{"formula": "the gas-phase ligand exchange GeH4 + TiCl4 → GeH3Cl + TiHCl3", "xc": "transition-state theory with Eckart tunneling on PBE0-D3(BJ)//ωB97X-D3(BJ)", "remark": "not checked against measurements", "decadic logarithm of the reaction rate constant in cm³ per molecule per second at 100 °C in the high-pressure limit": -31.6, "decadic logarithm of the reaction rate constant in cm³ per molecule per second at 200 °C in the high-pressure limit": -27.6, "decadic logarithm of the reaction rate constant in cm³ per molecule per second at 300 °C in the high-pressure limit": -25.0, "decadic logarithm of the reaction rate constant in cm³ per molecule per second at 400 °C in the high-pressure limit": -23.1}
{"formula": "gas-phase reaction Hf(CH3O)(MeCp)2(CH3) + cyclo[OSiH2OSiH2OSiH2] → Hf(OSiH2OSiH2OSiH2(cyclo[C(CH3)CHCHCHCH]))(CH3O)(MeCp)(CH3)", "case": "second reactant: a molecular model of a siloxane ring of three Si; surface modeled: silica", "xc": "transition-state theory with Eckart tunneling on ωB97M-V//ωB97X-D3(BJ)", "remark": "not checked against measurements; a far lower saddle may exist", "decadic logarithm of the reaction rate constant in cm³ per molecule per second at 100 °C in the high-pressure limit": -39.1, "decadic logarithm of the reaction rate constant in cm³ per molecule per second at 200 °C in the high-pressure limit": -34.2, "decadic logarithm of the reaction rate constant in cm³ per molecule per second at 300 °C in the high-pressure limit": -31.0, "decadic logarithm of the reaction rate constant in cm³ per molecule per second at 400 °C in the high-pressure limit": -28.8}
{"formula": "insertion reaction TiBr4 + GeH2 → Ti(GeH2Br)Br3 in the gas phase", "xc": "transition-state theory with Eckart tunneling on ωB97M-V//ωB97X-D3(BJ)", "remark": "this method missed its lab check on rates; overstated, as the saddle lies below the reactants; may be far slower at low pressure", "decadic logarithm of the reaction rate constant in cm³ per molecule per second at 100 °C in the high-pressure limit": -10.2, "decadic logarithm of the reaction rate constant in cm³ per molecule per second at 200 °C in the high-pressure limit": -10.8, "decadic logarithm of the reaction rate constant in cm³ per molecule per second at 300 °C in the high-pressure limit": -11.2, "decadic logarithm of the reaction rate constant in cm³ per molecule per second at 400 °C in the high-pressure limit": -11.4}
{"formula": "vapor-phase ligand metathesis of GeH3Cl with BH3 giving GeH4 and BH2Cl", "xc": "transition-state theory with Eckart tunneling on CCSD(T)//ωB97X-D3(BJ)", "remark": "not checked against measurements; its basis overbinds saddles with such heavy atoms, so the barrier is probably too low", "decadic logarithm of the reaction rate constant in cm³ per molecule per second at 100 °C in the high-pressure limit": -20.2, "decadic logarithm of the reaction rate constant in cm³ per molecule per second at 200 °C in the high-pressure limit": -18.6, "decadic logarithm of the reaction rate constant in cm³ per molecule per second at 300 °C in the high-pressure limit": -17.6, "decadic logarithm of the reaction rate constant in cm³ per molecule per second at 400 °C in the high-pressure limit": -16.8}
{"formula": "homogeneous gas-phase protolytic reaction between NbCl5 and CH3SH producing Nb(CH3S)Cl4 and HCl", "xc": "transition-state theory with Eckart tunneling on PW6B95-D3(BJ)//ωB97X-D3(BJ)", "remark": "the same calculation in ωB97M-V missed its lab check on rates", "decadic logarithm of the reaction rate constant in cm³ per molecule per second at 100 °C in the high-pressure limit": -16.3, "decadic logarithm of the reaction rate constant in cm³ per molecule per second at 200 °C in the high-pressure limit": -15.9, "decadic logarithm of the reaction rate constant in cm³ per molecule per second at 300 °C in the high-pressure limit": -15.6, "decadic logarithm of the reaction rate constant in cm³ per molecule per second at 400 °C in the high-pressure limit": -15.3}
{"formula": "homogeneous gas-phase protolytic reaction between Ti(CH3O)2Br2 and CH3OH producing Ti(CH3O)3Br and HBr", "xc": "transition-state theory with Eckart tunneling on ωB97M-V//ωB97X-D3(BJ)", "remark": "this method missed its lab check on rates", "decadic logarithm of the reaction rate constant in cm³ per molecule per second at 100 °C in the high-pressure limit": -15.6, "decadic logarithm of the reaction rate constant in cm³ per molecule per second at 200 °C in the high-pressure limit": -15.4, "decadic logarithm of the reaction rate constant in cm³ per molecule per second at 300 °C in the high-pressure limit": -15.3, "decadic logarithm of the reaction rate constant in cm³ per molecule per second at 400 °C in the high-pressure limit": -15.2}
{"formula": "gas-phase abstraction by atomic F from Ni(tmeda)Cl2, giving Ni(CH3N(CH2)CH2CH2N(CH3)CH3)Cl2 and HF", "case": "tmeda: tetramethylethylenediamine", "xc": "transition-state theory with Eckart tunneling on ωB97M-V//ωB97X-D3(BJ)", "remark": "not checked against measurements; in ωB97M-V at 300 °C it's limited by collisions, so only an upper bound; spin-contaminated; part of the path wasn't followed, so the barrier may be higher; overstated, as the saddle lies below the reactants", "decadic logarithm of the reaction rate constant in cm³ per molecule per second at 100 °C in the high-pressure limit": -9.3, "decadic logarithm of the reaction rate constant in cm³ per molecule per second at 200 °C in the high-pressure limit": -9.2, "decadic logarithm of the reaction rate constant in cm³ per molecule per second at 300 °C in the high-pressure limit": -9.3, "decadic logarithm of the reaction rate constant in cm³ per molecule per second at 400 °C in the high-pressure limit": -9.6}
{"formula": "homogeneous gas-phase protolytic reaction between BH2CH3 and H2 producing BH3 and CH4", "xc": "transition-state theory with Eckart tunneling on PW6B95-D3(BJ)//ωB97X-D3(BJ)", "remark": "the same calculation in ωB97M-V missed its lab check on rates", "decadic logarithm of the reaction rate constant in cm³ per molecule per second at 100 °C in the high-pressure limit": -21.9, "decadic logarithm of the reaction rate constant in cm³ per molecule per second at 200 °C in the high-pressure limit": -20.0, "decadic logarithm of the reaction rate constant in cm³ per molecule per second at 300 °C in the high-pressure limit": -18.7, "decadic logarithm of the reaction rate constant in cm³ per molecule per second at 400 °C in the high-pressure limit": -17.8}
{"formula": "the gas-phase protolysis SiHI(CH3)2 + HI → SiHI2CH3 + CH4", "xc": "transition-state theory with Eckart tunneling on CCSD(T)//ωB97X-D3(BJ)", "remark": "the same calculation in ωB97M-V missed its lab check on rates; its basis overbinds saddles with such heavy atoms, so the barrier is probably too low", "decadic logarithm of the reaction rate constant in cm³ per molecule per second at 100 °C in the high-pressure limit": -36.7, "decadic logarithm of the reaction rate constant in cm³ per molecule per second at 200 °C in the high-pressure limit": -31.8, "decadic logarithm of the reaction rate constant in cm³ per molecule per second at 300 °C in the high-pressure limit": -28.6, "decadic logarithm of the reaction rate constant in cm³ per molecule per second at 400 °C in the high-pressure limit": -26.3}
{"formula": "vapor-phase ligand metathesis of TaH2I3 with AlH3 giving TaH3I2 and AlH2I", "xc": "transition-state theory with Eckart tunneling on PW6B95-D3(BJ)//ωB97X-D3(BJ)", "remark": "not checked against measurements; in ωB97M-V at 300 °C it's limited by collisions, so only an upper bound; overstated, as the saddle lies below the reactants; the pair may be trapped as a complex", "decadic logarithm of the reaction rate constant in cm³ per molecule per second at 100 °C in the high-pressure limit": -9.6, "decadic logarithm of the reaction rate constant in cm³ per molecule per second at 200 °C in the high-pressure limit": -9.4, "decadic logarithm of the reaction rate constant in cm³ per molecule per second at 300 °C in the high-pressure limit": -9.4, "decadic logarithm of the reaction rate constant in cm³ per molecule per second at 400 °C in the high-pressure limit": -9.3}
{"formula": "gas-phase ligand exchange Pt(CH3)3Cp + AlCl3 → Pt(CH3)2CpCl + Al(CH3)Cl2", "xc": "transition-state theory with Eckart tunneling on ωB97M-V//ωB97X-D3(BJ)", "remark": "not checked against measurements; a lower saddle may exist", "decadic logarithm of the reaction rate constant in cm³ per molecule per second at 100 °C in the high-pressure limit": -26.1, "decadic logarithm of the reaction rate constant in cm³ per molecule per second at 200 °C in the high-pressure limit": -23.9, "decadic logarithm of the reaction rate constant in cm³ per molecule per second at 300 °C in the high-pressure limit": -22.4, "decadic logarithm of the reaction rate constant in cm³ per molecule per second at 400 °C in the high-pressure limit": -21.4}
{"formula": "gas-phase reaction Mo(cyclo[CH2CHCHCHCHCHCH])(CO)2 + Si(NH2)(OSiH3)3 → MoH(NHSi(OSiH3)3)(cyclo[CH2CHCHCHCHCHCH])(CO)2", "case": "second reactant: a molecular model of an amino group on oxide; surface modeled: silicon oxynitride", "xc": "transition-state theory with Eckart tunneling on PBE0-D3(BJ)//ωB97X-D3(BJ)", "remark": "not checked against measurements", "decadic logarithm of the reaction rate constant in cm³ per molecule per second at 100 °C in the high-pressure limit": -17.9, "decadic logarithm of the reaction rate constant in cm³ per molecule per second at 200 °C in the high-pressure limit": -17.8, "decadic logarithm of the reaction rate constant in cm³ per molecule per second at 300 °C in the high-pressure limit": -17.7, "decadic logarithm of the reaction rate constant in cm³ per molecule per second at 400 °C in the high-pressure limit": -17.7}